First-principles data

compound & case & theory & remark & result \\
\hline
free-standing (0001) film of hexagonal La$_2$O$_3$, space group P-3m1, 6 cation layers thick & indexed on a 3.9 × 3.9 × 6.1 Å cell, 2×2 cell, bare, doped with 1 Hf for La and 1 N for O per 53 Å² cell, dopants in the second cation layer & r²SCAN+rVV10 & not checked against measurements & solution energy (taking up monoclinic HfO2 and NH3 and giving off hexagonal La2O3 and H2O) 3.523 eV per Hf; change on doping in the vacuum-level step (face near the dopants minus far face) 0.15 eV \\
freestanding ZrO$_2$ membrane with (-111) faces and 6 cation layers, derived from the monoclinic P21/c polymorph & bare surfaces, 1 Hf at Zr sites per 44 Å² cell, dopants in the cation layer just below the surface & one-shot HSE06 on r²SCAN+rVV10 orbitals and geometries & not checked against measurements & solution energy (taking up monoclinic HfO2 and giving off monoclinic ZrO2) 0.010 eV per Hf \\